At the r²SCAN level, L11 PdAg shows a ρ(300 K) of 3 μΩ-cm.
At the PET-MAD-S 1.6 (machine-learned potential) level, Pd7In intermetallic (Fm-3m, #225) shows an incompressibility of 156 GPa.
According to TM, magnesium gold phosphide (MgAuP) (P4/nmm, #129) has a formation enthalpy of -0.2 eV per atom.
At the r²SCAN level, Ba2CuO2F2 (I4/mmm, #139) ([110], [001] shear strain component = +5.4%) shows a DOS within ~0.2 eV of E_F of 0.105 states/eV per atom, an energy relative to the unstrained structure of 3.781 meV per atom and a σ_shear of 1.405 GPa.
At the r²SCAN+rVV10 level, Bi3SbSe3Te3 (R3m) shows a reciprocal of the direction-averaged inverse hole effective mass of 0.310 m_0.
According to vdW-DF2, calcium chromium manganese phosphide (CaCrMnP2) (I-4m2, #119) (remark: doubtful: it includes the strain energy of another functional's geometry) has a formation enthalpy of -0.6 eV per atom.
According to LDA, CoPt2Sn (P4/mmm) (remark: not the ground state) has a mean atomic volume of 15 A^3/atom.
At the HSE06 level, Pb2Cd2S3Se (R-3m, #166) ([1-100], [0001] shear strain component = +2.4%) shows a calculated smallest valence-to-conduction band gap at the same k-point of 1.409 eV, an energy relative to the unstrained structure of 1.402 meV per atom and a σ_shear of 0.783 GPa.
According to HSE06, MoNiAl2 intermetallic (P4mm, #99) has a calculated electronic band gap of 0.0 eV.
According to PBEsol, Ta3PdZn2 intermetallic (P4/mmm, #123) has a mean atomic volume of 16 A^3/atom.
At the LAK level, TaNi6Cd (P4/mmm) (on the lattice of TaNi6In) shows a DOS within ~0.2 eV of E_F of 0.838 states/eV per atom.
According to HSE06, anatase (TiO2) has a calculated smallest valence-to-conduction band gap at the same k-point of 3.987 eV. When it is measured, the smallest direct gap is 3.5 eV (anatase).
At the N12-SX level, KRbNaBiF6 (F-43m, #216) (lattice parameters set to KRbNaInF6 values) shows a calculated electronic band gap of 6.6 eV.
According to WC, Cd2GeSiAs4 (I-4) has a mean atomic volume of 25 A^3/atom.
At the r²SCAN level, indium vanadium nickel selenide (In3VNi2Se6) (P-62m, #189) (remark: doubtful: the cell and its end members may not have kept one structure) shows a ΔH_mix relative to InVSe2 (P-6m2) and InNiSe2 (P-6m2) of 29.56 meV per atom.
According to CHGNet 0.3.0 (machine-learned potential), molybdenum niobium oxide (MoNbO4) (P-42_1m, #113) (remark: doubtful: it relaxed to a cell whose proportions differ from the given one's by over 8%) has an incompressibility of 182 GPa.